Computed values

Compound	Symmetry	System	Method	Remark	Result
splitting of surface-bound CH<sub>3</sub>OH into surface-bound CH<sub>2</sub>OH and H on the rhodium (111) surface already carrying 1.9 ethylcyclopentadienyl ligands per square nanometer	-	simulation cell of 1.57 nm² in the surface plane	RPBE//rev-vdW-DF2	it binds differently on the clean surface; the clean surface's cell may differ in width	transition-state destabilization relative to the clean surface, both energies referenced to the gas (positive = less stable) 0.35 eV
4H-SiC	P63mc	B on C's site next to Ge on Si's site, 4H polytype, charge +1, spin 1, on the hexagonal site of Si and the quasi-cubic site of C, about C1 symmetry, nucleus: Si with 3 C at 1.87 to 1.88 Å and 1 B at 2.00 Å, 2.0 Å from the atom with the most spin	HSE06	the ground state is unsure	spin density integrated over the atom's Voronoi cell 0.082 electrons; net p-electron spin within the atom's projector augmented-wave sphere 0.043 electrons; atomic d spin population ρ<sub>d</sub> (PAW sphere) 0.019 electrons
SiHCl<sub>3</sub>* → SiHCl<sub>2</sub>* + Cl* on Si-terminated tetragonal MoSi<sub>2</sub>(112) with 8.1 Cl/nm² preadsorbed	-	simulation cell of 1.24 nm² in the surface plane	r2SCAN+rVV10//rev-vdW-DF2	the same calculation in rev-vdW-DF2 missed its lab check on clean surfaces' barriers; the layer has a lower arrangement that the search missed; the surface itself rearranges; the layer rearranges into a higher form than its reference, and a lower one may exist; may include a further rebuilding of the surface	TS energy vs. gas-phase reactant 2.59 eV
O interstitial near the interfaces of ZrO<sub>2</sub> on SiO<sub>2</sub> on Si(001)	-	2.4 Å into the amorphous SiO2 from interface 3, the second interface of SiO2 with ZrO2, bonded to 2 Si at charge 0, bonded to 2 Si at charge -2, Fermi level at the VBM of Si, against O2 molecules	HISS	one site in one model; the defect moves or rebonds away from this site; not checked against measurements	E^f (q = 0) 0.92 eV
bare monoclinic ZrO2(-111)	-	ordered monolayer of the sulfonic acid C10H5F17O3S (R-SO3H → RSO3* + H*, R = 1H,1H,2H,2H-perfluorodecyl, H* on a surface anion), 3.38 molecules per nm², 3 per cell	rev-vdW-DF2	this kind of calculation missed its lab check; such changes were mostly too negative	vacuum level shift ΔE<sub>vac</sub> on coating, excluding band bending 0.66 eV
antipolar o-ZrO<sub>2</sub> (Pbca) with 6.25% of cation sites occupied by Sr and 6.25% by Mo	-	stress-free, Zr<sub>28</sub>Sr<sub>2</sub>Mo<sub>2</sub>O<sub>64</sub> SQS supercell, one configuration	r2SCAN+rVV10	not checked against measurements	energy difference from the polar Pca2_1 phase, E − E(Pca2_1) -9.4 meV per formula unit
surface reaction CHN(CH)CHCHN_ads → CHN(C)CHCHN_ads + H_ads on CoSi<sub>2</sub>(110), Co/Si termination	-	-	harmonic transition-state theory on rev-vdW-DF2	this method missed its lab check on barriers; the surface itself rearranges	log10 of the site-normalized backward rate constant in s⁻¹ at unit coverages, 300 °C 7.4
tetragonal GeO<sub>2</sub>	-	missing Ge atom, spin magnetic moments of 1 and 0 μB in charge states -3 and -4, respectively	r²SCAN	such values missed their lab check	structural relaxation energy of the q = -3 state from the atomic positions of the q = -4 state 0.49 eV; dimensionless Huang–Rhys coupling constant S for the defect relaxing in charge state -3 from its charge -4 geometry 6.3; effective phonon energy at charge -3, -3/-4 configuration coordinate 60 meV; structural relaxation energy of the q = -4 state from the atomic positions of the q = -3 state 0.52 eV; dimensionless Huang–Rhys coupling constant S for the defect relaxing in charge state -4 from its charge -3 geometry 6.6; effective phonon energy at charge -4, -3/-4 configuration coordinate 65 meV
orthorhombic (Pca2_1) Hf<sub>0.5</sub>Zr<sub>0.5</sub>O<sub>2</sub>(001) ferroelectric capacitor with Mo(110) electrodes at zero bias	-	8 cation planes thick, ordered alloy, bcc Mo strained to fit the film, abrupt single-domain model, polarization counted from cubic fluorite, with Ta in place of the metal of the electrode's first plane at its top interface, at the top electrode	LDA on r2SCAN+rVV10 geometries	the same calculation in r2SCAN+rVV10 missed its lab check; includes any change in the interface's bonding	change in electron Schottky barrier height on polarization reversal (P away from minus toward the electrode) 0.08 eV
gas-phase reaction of Al(N(CH<sub>3</sub>)<sub>2</sub>)3 with N<sub>2</sub>H<sub>4</sub> to form Al(N(CH<sub>3</sub>)<sub>2</sub>)2(NH<sub>2</sub>NH) and HN(CH<sub>3</sub>)<sub>2</sub>	-	-	ωB97M-V//ωB97X-D3(BJ)	this method missed its lab check on activation energies; the saddle lies below the separated products; a lower saddle may exist	Δ‡H at 298 K (singlet PES, referenced to separated reactants) -24.4 kJ/mol
indium gallium oxide (amorphous, 1 In per 5 Ga)	-	O atom (neighbours Ga at 1.82 Å (which has 4 O), Ga at 1.97 Å (4 O), In at 2.10 Å (5 O); 2.28 Å from the defect) at an O vacancy (charge +2; the missing O was bonded to 1 In and 2 Ga; nearest metals Ga at 2.2 Å, In at 2.3 Å, Ga at 2.7 Å, Ga at 2.9 Å and Ga at 3.3 Å), 1 eV broadening applied, energy calibrant: measured ZnO peak	LAK with a full core hole on r2SCAN geometries	such values missed their lab check; a learned potential made the glass	O K-edge XANES onset energy at σ = 0.25 Mb 531.44 eV; O K-edge absorption centroid position in the 528–548 eV window 538.44 eV; energy position of peak 1 of 3 in the O K-edge X-ray absorption near-edge structure 531.5 eV; energy of the 2nd of 3 peaks in the O K-edge XANES 533.9 eV; position of the 3rd of 3 oxygen K-edge X-ray absorption peaks 537.7 eV
amorphous In-Ga-Zn-O (In:Ga:Zn = 1:3:6)	-	O atom (bonded to 2 Ga and 2 Zn; 2.59 Å from the defect) at an O vacancy holding one H (charge -1; as H on metal; the missing O was bonded to 1 Ga and 3 Zn; nearest metals Zn at 1.7 Å, Ga at 1.8 Å, Zn at 2.1 Å, Zn at 2.1 Å and Ga at 3.4 Å)	r²SCAN	not checked against measurements; a learned potential made the glass; it may ionize in a larger cell; metals trap two of the electrons, and in HSE06 such forms are almost never as stable as charge +1; without the cell's charged background, about 0.2 eV higher per unit of positive charge; with the core hole its sign may differ	O 1s binding energy shift without final-state effects, relative to the O average in the defect-free film 0.02 eV; O 1s binding energy shift in the initial-state approximation, relative to the same atom without the defect 0.07 eV
amorphous Ga-Zn oxide (Ga:Zn = 1:2)	-	O atom (bonded to 1 Ga and 2 Zn; 3.93 Å from the defect) at interstitial H (charge +1; as a hydroxyl; nearest metals Zn at 2.3 Å, Zn at 2.4 Å, Ga at 2.5 Å, Zn at 2.5 Å and Zn at 2.5 Å)	r²SCAN	such values missed their lab check; a learned potential made the glass	C_Q(¹⁷O) -4.20 MHz; η<sub>Q</sub> 0.84
short-circuited TiN(111)/Al<sub>0.67</sub>Sc<sub>0.33</sub>N(0001)/TiN(111) capacitor with a wurtzite film and Ti-terminated electrodes	-	8 cation planes thick, ordered alloy with zigzag chains of the rarer cation, rock-salt TiN strained to fit the film, abrupt single-domain model, with Sc in place of all the outermost cations at its top interface, polarized toward the top interface	HSE06 band edges on the r2SCAN+rVV10 line-up	this method missed its lab check; the electrode is strained by up to 5.6%	Schottky barrier for electrons Φ<sub>Bn</sub> (P away from the contact) 0.90 eV; electron barrier height for polarization directed toward the interface 1.80 eV; hole Schottky barrier height with polarization pointing away from the interface 3.31 eV; depth of the valence-band maximum below the electrode Fermi level (P toward the interface) 2.41 eV
H interstitial in amorphous In-W-O (In:W = 14:1)	-	N = 156 atoms, sample 6	DD-PBE0	a learned potential made the glass; not checked against measurements	energy below the CB edge at which the formation energies of the most stable +1 site and the most stable -1 site cross (hydride only for charge -1) -0.99 eV; trap depth below E<sub>C</sub> of the (+1/-1) level, with the energetically preferred site taken for each charge -0.73 eV
GaN(0001) with a 3:4 F:top-layer Ga ratio, after substitution of 5.7 N nm⁻² by 3 F apiece	-	reaction N(surface) + 3/2 F2(g) → 3 F(surface) + 1/2 N2(g), lateral cell area of 1.05 nm²	RPBE//r2SCAN+rVV10	not checked against measurements; a rebuilt layer, which a real surface needn't reach; the polar slab has an unscreened field	mean energy of reaction for building up this coverage from zero -8.83 eV
bare bixbyite In2O3(111)	-	Cl atom (in Cl4Ta; bonded to Ta; one of 2 alike) of reacted TaCl5 (split into Cl4Ta (on In and O) and Cl (on In)), coverage 0.56 per nm²	PBEsol ΔSCF on r2SCAN+rVV10 geometries	its lab check passed, but had no case like this; other products may be lower	E<sub>B</sub>(Cl 2p3/2) (adsorbate-free surface E<sub>vac</sub> = 0, calibrated to one experimental line) 203.87 eV
rutile (TiO<sub>2</sub>)	-	Cr at the Ti position, charge +1, spin 1/2, about C1 symmetry, nucleus: Cr with 6 O at 1.62 to 2.25 Å, part of the defect and with the most spin	DD-PBE0 on HSE06 geometries	-	spin density integrated over the atom's Voronoi cell 1.081 electrons
uncoated RuAl(110) substrate	-	ordered monolayer of the amine C10H6F17N (R-NH2 → RNH2*, R = 1H,1H,2H,2H-perfluorodecyl)	BEEF-vdW on rev-vdW-DF2 geometries	this kind of calculation missed its lab check; r2SCAN+rVV10's magnetism here may be an artefact	most stable coverage by energy per molecule (among 2.28, 2.66 and 3.19) 2.28 molecules/nm²
Ru(10-10) surface carrying 4.4 adsorbed nitrogen atoms per nm², with no termination before adsorption	-	removal of one surface atom as Ru(g), lateral cell area of 0.92 nm²	r2SCAN+rVV10	not checked against measurements; an upper bound; r2SCAN+rVV10's magnetism here may be an artefact	energy of removal at the most favourable site found, using surface ligands where any are needed 7.87 eV
Ti<sub>2</sub>AlN	P6<sub>3</sub>/mmc	vacancy-assisted In migration, Al-site substitutional–vacancy pair, vacancy also on the Al site	RPBE on r2SCAN geometries	not checked against measurements	impurity–vacancy binding energy (positive if attractive) 0.15 eV
otherwise clean GaAs(110) surface	-	reaction H* + H* → H2(g) (recombinative desorption) at two bonded surface atoms (Ga-H and Sb-H), 1.35 nm² slab cell	ωB97M-V//r2SCAN+rVV10	r2SCAN+rVV10 missed its lab check on barriers	energy barrier 1.34 eV; E<sub>a</sub>,rev (from adsorbed products) 1.48 eV
CoAl	Pm-3m	in tension along [110], other stresses relaxed	r²SCAN	run without spin, though a magnetic state lies lower at the highest stress	deformation energy ΔE at 1% strain in tension 1.1 meV/atom; deformation energy ΔE at 2.5% strain in tension 7.3 meV/atom; deformation energy ΔE at 5% strain in tension 28.5 meV/atom; deformation energy ΔE at 7.5% strain in tension 61.4 meV/atom; deformation energy ΔE at 10% strain in tension 104.0 meV/atom
amorphous In-Ga-Zn-O (In:Ga:Zn = 2:3:1)	-	Ga atom (neighbours O at 1.88, 1.92 and 1.95 Å; H at 1.51 Å; nearest metal Ga at 3.05 Å; 1.51 Å from the defect) at an O vacancy holding one H (charge -1; as H on metal; the missing O was bonded to 2 In and 2 Ga; nearest metals In at 1.6 Å, In at 2.1 Å, Ga at 2.2 Å, Ga at 2.3 Å and Zn at 3.4 Å)	HSE06 on r2SCAN geometries	such values missed their lab check; a learned potential made the glass; metals trap two of the electrons, and in HSE06 such forms are almost never as stable as charge +1; the sign means little, as η is near 1	⁷¹Ga C_Q -36.5 MHz; η<sub>Q</sub> 0.93